An O atom (bonded to 1 In and 3 Zn; 2.81 Å from the defect) at an O vacancy with one H 3.0 Å away (charge -1; as H on metal; the missing O was bonded to 1 In and 3 Zn; the metals nearest to the vacant site are Zn at 1.4 Å, Zn at 1.5 Å, In at 2.1 Å, Zn at 2.5 Å and Zn at 3.2 Å) in amorphous In-Zn oxide (In:Zn = 1:3) was studied in r²SCAN (remark: such values missed their lab check; a learned potential made the glass; it may ionize in a larger cell; metals trap two of the electrons, and in HSE06 such forms are almost never as stable as charge +1), where its C_Q (e²qQ/h) of ¹⁷O equals -3.49 MHz and its EFG asymmetry parameter η equals 0.48.

An O atom (bonded to 1 Ga and 2 Zn; to 1 Ga and 3 Zn without the defect; 3.16 Å from the defect) at an O vacancy (charge +2; the missing O was bonded to 1 Ga and 3 Zn; nearest metals Zn at 2.3 Å, Zn at 2.4 Å, Zn at 2.5 Å, Ga at 3.1 Å and Zn at 3.4 Å) in amorphous Ga-Zn-O with Ga:Zn = 1:5 was studied in HSE06 on r2SCAN geometries (remark: such values missed their lab check; a learned potential made the glass; includes a lasting rearrangement of the glass; the sign means little, as η is near 1), where its C_Q (e²qQ/h) of ¹⁷O equals -5.75 MHz.

Within r²SCAN, an O atom (bonded to 1 In and 3 Zn; 2.90 Å from the defect) at an O vacancy with one H 2.7 Å away (charge -1; as H on metal; the missing O was bonded to 1 In and 3 Zn; the metals nearest to the vacant site are In at 1.4 Å, Zn at 2.2 Å, Zn at 2.4 Å, Zn at 3.0 Å and In at 3.2 Å) in InGaZnO₄ in the amorphous phase (remark: such values missed their lab check; a learned potential made the glass; metals trap two of the electrons, and in HSE06 such forms are almost never as stable as charge +1; includes a lasting rearrangement of the glass) is found to have a C_Q (e²qQ/h) of ¹⁷O of 1.02 MHz and an EFG asymmetry parameter η of 0.57.

An O atom (bonded to 2 In and 1 Ga; 2.94 Å from the defect) at interstitial H (charge -1; as a hydroxyl; nearest metals Ga at 2.4 Å, In at 2.7 Å, Ga at 2.8 Å, Ga at 3.1 Å and Ga at 3.2 Å) in amorphous In-Ga-O with In:Ga = 1:2 was studied in LAK on r2SCAN geometries (remark: such values missed their lab check; a learned potential made the glass; metals trap two of the electrons, and in HSE06 such forms are almost never as stable as charge +1; includes a lasting rearrangement of the glass), where its C_Q (e²qQ/h) of ¹⁷O equals 4.95 MHz.